Y7Ta3O18 in P-1, (010) surface by DFT-r2SCAN => surface energy 1.07 J m⁻²
Co2NiPt in Cmcm, (001) slab by DFT-r2SCAN => surface energy 2.06 J m⁻²
BiIn2Te4 in I4/m, (121) surface by r2SCAN+rVV10 => surface energy 0.25 J m⁻²
Al2N4W in I-42d, (101) slab by DFT-r2SCAN (remark: may be polar) => surface energy 2.53 J m⁻²
BeScSi in P63/mmc, (10-12) slab by r2SCAN+rVV10 => surface energy 1.83 J m⁻²
CsCl-type LaMg, (210) slab by DFT-r2SCAN => surface energy 0.91 J m⁻²
GeInS in R-3m, (0001) slab by r2SCAN+rVV10 => surface energy 0.13 J m⁻²
Bi2PbTl2 in I4mm, (001) slab by r2SCAN+rVV10 => surface energy 0.34 J m⁻²
BiO2Y2 in Cmce, (112) slab by r2SCAN+rVV10 => surface energy 1.08 J m⁻²
KTh2Si6N11 in P4bm, (111) surface by DFT-r2SCAN => surface energy 1.65 J m⁻²
Cd2Mg6S7Se in P-4m2, (001) slab by DFT-r2SCAN (remark: may be polar) => surface energy 1.67 J m⁻²
BrCl5Cs2 in P21/m, (011) slab by DFT-r2SCAN => surface energy 0.11 J m⁻²
Cd4Te3S in R3m, (11-23) surface by DFT-r2SCAN => surface energy 0.34 J m⁻²
AgCsTe3Y in Cmcm, (010) slab by r2SCAN+rVV10 => surface energy 0.31 J m⁻²
Mg4O5V in C2/m, (101) slab by r2SCAN+U => surface energy 1.14 J m⁻²
HoB12 in Fm-3m, (210) surface by DFT-r2SCAN => surface energy 3.13 J m⁻²
BiO2Rb in C2/c, (110) slab by DFT-r2SCAN => surface energy 0.26 J m⁻²
Cs5SiBiAs2 in Pnma, (102) surface by DFT-r2SCAN => surface energy 0.22 J m⁻²
ReTcB4 in Pmmn, (111) surface by DFT-r2SCAN => surface energy 3.64 J m⁻²
GeK2S4Zn in C2/c, (201) slab by DFT-r2SCAN => surface energy 0.18 J m⁻²
AlAs4Cu in P41, (210) slab by DFT-r2SCAN => surface energy 0.74 J m⁻²
Ge2SSe in Pmc21, (013) slab by r2SCAN+rVV10 => surface energy 0.37 J m⁻²
CdLi3 in Pm-3m, (111) slab by DFT-r2SCAN => surface energy 0.58 J m⁻²
As3Hg2P in C2, (110) slab by DFT-r2SCAN (remark: may be polar) => surface energy 0.46 J m⁻²
AgCd3 in Pmmn, (001) surface by DFT-r2SCAN => surface energy 0.60 J m⁻²
DyRhZn2 in Fm-3m, (331) slab by DFT-PBEsol (remark: perhaps lowered by a distortion) => surface energy 1.04 J m⁻²
Cu2Te4TiZn in P-42m, (110) slab by DFT-r2SCAN => surface energy 0.50 J m⁻²
B6O12Te in R-3, (10-11) slab by DFT-r2SCAN (remark: perhaps lowered by a distortion) => surface energy 0.15 J m⁻²
InSnSiAs in R3m, (10-11) surface by r2SCAN+rVV10 (remark: may be polar) => surface energy 1.04 J m⁻²
La4NO3 in Pm-3m, (210) slab by DFT-r2SCAN => surface energy 1.17 J m⁻²
Co2FeSc in Fm-3m, (331) slab by DFT-r2SCAN => surface energy 2.14 J m⁻²
NiRh2Y3 in Pnma, (101) slab, spin polarization neglected by DFT-r2SCAN => surface energy 1.29 J m⁻²